Calculated properties

Within r2SCAN, Ba2VO4 (P21/c) is found to have a largest spin moment on one atom of 0.725 μB.
Within r2SCAN+D3(BJ), monoclinic Cu$_2$Ge$_3$O$_8$ (C2/m) (remark: not the ground state) is found to have a largest spin moment on one atom of 0.706 μB.
The (100) facet of orthorhombic NiNaO$_2$ (Pmmn) (d$_{slab}$ = 5.6 Å) was studied in r2SCAN, where its largest spin moment on one atom equals 1.522 μB.
Within HSEsol, TaMo3Se6Te2 (P3m1) is found to have a largest spin moment on one atom of 0.468 μB.
The (110) facet of cubic AlRuCrHf (F-43m) (d$_{slab}$ = 11.0 Å) was studied in PBEsol, where its largest spin moment on one atom equals 3.078 μB.
The (010) facet of orthorhombic VCa$_2$O$_4$ (Pbam) (d$_{slab}$ = 13.7 Å) was studied in LDA+U, where its largest spin moment on one atom equals 1.024 μB.
Within r2SCAN, orthorhombic Cu$_2$K$_3$O$_4$ (Cmcm) is found to have a largest spin moment on one atom of 0.584 μB.
Within HSE06, PrBi2O4Br (P4/mmm) is found to have a largest spin moment on one atom of 1.896 μB.
monoclinic Gd$_2$Ge$_2$O$_7$ (C2/m) was studied in r2SCAN, where its largest spin moment on one atom equals 6.751 μB.
monoclinic TiCrAgS$_4$ (P2/m) was studied in WC, where its largest spin moment on one atom equals 2.890 μB.
The (100) facet of monoclinic AuMnO$_3$ (P2$_1$/m) (d$_{slab}$ = 4.4 Å) was studied in PBEsol (remark: not the ground state), where its largest spin moment on one atom equals 3.215 μB.
A tellurium-for-bismuth substitution in eulytine (Bi$_4$Si$_3$O$_{12}$) (substitution level 1/8) was studied in r2SCAN (remark: doubtful: the result may have an error that comes from the set-up or the analysis), where its largest spin moment on one atom equals 0.217 μB.